Crystal	Symmetry	System	Method	Remark	Result
amorphous TiO2	-	interstitial C, mean over sites, Fermi level at the valence band's top, against graphite	r²SCAN	the same calculation in HSE06 failed its lab check; a learned potential made the glass	defect formation energy E_f in the -1 charge state 6.25 eV; defect formation energy E_f in the -2 charge state 9.22 eV
Y₄Ti₃GeO₁₄	R3̄m, #166	Al_Ge defect, in the growth that favours it most	r2SCAN with HSE06 band edges	-	formation energy with the Fermi level at midgap 0.30 eV